[HSE06] KNaSr2Cl6 in No. 146, rubidium incorporated on the potassium sublattice, substituted fraction x = 1/4 (remark: doubtful: it includes the strain energy of another functional's geometry): ΔE_sub = 0.05 eV
[MACE-MPA-0 (machine-learned potential)] YSc₂In₃N₆ in Pmm2, No. 25, Cd on the In site (Cd_In) (site 1 of 3), 1 in 6: ΔE_sub = 0.92 eV
[SCAN+rVV10] In3Ga5Se4S4 in P3m1, Bi substituting for Se (site 4 of 4), 1 in 12 (remark: doubtful: it includes the strain energy of another functional's geometry): ΔE_sub = 2.49 eV
[r²SCAN] indium monobismuthide (InBi) in P4/nmm, No. 129, Mg on the In site (Mg_In), 1 in 16 (remark: doubtful: it includes the strain energy of another functional's geometry): ΔE_sub = -0.27 eV
[r²SCAN] RuCo2Ni2Al5 in Cm, Ag substituting for Co (14-fold site), 1 in 6 (remark: doubtful: it includes the strain energy of another functional's geometry): ΔE_sub = 1.47 eV
[r2SCAN+rVV10+SOC] BaTeS₃ in Pnma, No. 62, Sr on the Ba site (Sr_Ba), 1 in 8 (remark: doubtful: it includes the strain energy of another functional's geometry): ΔE_sub = 0.50 eV
[PBEsol] aluminium nitride (AlN), Sb on the Al site (Sb_Al), 1 in 36: ΔE_sub = 6.50 eV
[r2SCAN+rVV10] Ca₂CrTaO₆ in C2/m, No. 12, Ni on the Cr site (Ni_Cr), 1 in 4 (remark: not the ground state): ΔE_sub = 3.86 eV
[PET-OMAD-S (machine-learned potential)] ordered Mg₀.₂₅Cd₀.₇₅Se₀.₇₅Te₀.₂₅ in P3m1, No. 156, Cl on the Se site (Cl_Se) (site 3 of 3), 1 in 12: ΔE_sub = 0.14 eV
[PBEsol] Mo2CoNiSi2 in R3m, Sn substituting for Si (4-fold site), 1 in 8: ΔE_sub = 0.83 eV
[r2SCAN+rVV10] D019 Fe₃Sn, In on the Fe site (In_Fe), 1 in 18: ΔE_sub = 1.28 eV
[PET-OMat-S (machine-learned potential)] TiPt₁₂Sn₃ in P4/mmm, No. 123, Zn on the Sn site (Zn_Sn) (site 1 of 2), 1 in 6: ΔE_sub = -0.14 eV
[HSE06] CsPbCl₂Br in Cmmm, No. 65, Au on the Pb site (Au_Pb), 1 in 6 (remark: doubtful): ΔE_sub = 3.48 eV
[r²SCAN] half-Heusler TaCoSn, Hf on the Ta site (Hf_Ta), 1 in 8: ΔE_sub = -0.19 eV
[HSE06] Ag2ZnSnS4 in I-42m, Cd substituting for Ag, 1 in 8 (remark: doubtful: it includes the strain energy of another functional's geometry): ΔE_sub = 0.14 eV
[optB86b-vdW] In₃N₂P in P1, No. 1, O on the N site (O_N) (site 3 of 4), 1 in 8 (remark: doubtful: it includes the strain energy of another functional's geometry): ΔE_sub = -2.51 eV
[r²SCAN] RbCrCl₃ in C2/c, No. 15, Bi on the Cr site (Bi_Cr) (site 2 of 2), 1 in 8 (remark: not the ground state): ΔE_sub = 2.16 eV
[PET-OMat-S (machine-learned potential)] BaRhSbO₆ in P312, No. 149, Os on the Rh site (Os_Rh), 1 in 6: ΔE_sub = -1.84 eV
[GAM] Fr₂ZnF₄ in I4/mmm, No. 139, Cl on the F site (Cl_F) (next to 1 Zn), 1 in 20 (remark: doubtful: it includes the strain energy of another functional's geometry): ΔE_sub = 2.11 eV
[SevenNet-l3i5 (machine-learned potential)] Cu₂Al₃ in P3̄m1, No. 164, Zn on the Cu site (Zn_Cu), 1 in 12: ΔE_sub = 0.77 eV
[HSE06] ordered In₀.₈₇₅Al₀.₁₂₅P₀.₂₅Sb₀.₇₅ in Pm, No. 6, Mg on the In site (Mg_In) (site 3 of 7), 1 in 14 (remark: doubtful: it includes the strain energy of another functional's geometry): ΔE_sub = 0.05 eV
[PET-MAD-S 1.6 (machine-learned potential)] In₂GaAs₂Sb in P1, No. 1, Zn on the Ga site (Zn_Ga) (next to 3 As and 1 Sb), 1 in 6: ΔE_sub = 0.31 eV
[HSE06] SrBiNO₅ in P1, No. 1, Sn on the Bi site (Sn_Bi), 1 in 4: ΔE_sub = 0.30 eV
[MACE-MPA-0 (machine-learned potential)] TaPtSSe₃ in P3m1, No. 156, Sb on the Se site (Sb_Se) (site 3 of 3), 1 in 12 (remark: doubtful: it includes the strain energy of another functional's geometry): ΔE_sub = 0.35 eV
[r²SCAN] BSi2P in I-42d, Sn substituting for P, 1 in 16 (remark: doubtful): ΔE_sub = 3.03 eV
[N12] Ca3Ag2Zn in P4/mmm, Zr substituting for Ca (next to 4 Ag and 4 Zn), 1 in 12 (remark: doubtful: it includes the strain energy of another functional's geometry): ΔE_sub = 0.21 eV
[MACE-MPA-0 (machine-learned potential)] BaSr3O4 in Cmmm, Pb substituting for Ba, 1 in 4: ΔE_sub = 2.56 eV
[MACE-MPA-0+D3(BJ) (machine-learned potential)] CsCl₂ in I4/mmm, No. 139, Ba on the Cs site (Ba_Cs), 1 in 10 (remark: doubtful: the cell's symmetry or starting geometry may have kept it from a lower structure): ΔE_sub = -3.15 eV
[PBEsol] NbCuIn₂ in P4/mmm, No. 123, Ti on the Nb site (Ti_Nb), 1 in 8: ΔE_sub = -0.62 eV
[vdW-DF3-opt1] zinc-blende InAs in F-43m, Hf substituting for In, 1 in 27 (remark: doubtful): ΔE_sub = 0.06 eV
[GAM] MgLaNO in Pca21, Ga substituting for Mg, 1 in 8 (remark: doubtful: it includes the strain energy of another functional's geometry): ΔE_sub = 1.67 eV
[LDA] CoAg₂Al₂ in R3m, No. 160, Pt on the Co site (Pt_Co), 1 in 7 (remark: doubtful: it includes the strain energy of another functional's geometry): ΔE_sub = -1.37 eV